First-principles data

Ba₂Au₂Ga [C2/m, no. 12] by r2SCAN meta-GGA => mean Bader basin volume (Ba) 29.6 Å³, mean Bader basin volume (Au) 35.5 Å³, mean Bader basin volume (Ga) 24.8 Å³
CsAgMnBr₄ [P2₁/m, no. 11] by r2SCAN+U+rVV10 => energy above hull 66 meV/atom, density 4.54 g/cm³
C₅H₈N₁₀ [P2₁, no. 4] by r2SCAN+SOC => valence spin splitting 0.00 meV, conduction spin splitting 0.00 meV
Li₇Co₃Mn₂O₁₂ [C2/m, no. 12] by r2SCAN+U => energy above hull 1 meV/atom, density 4.51 g/cm³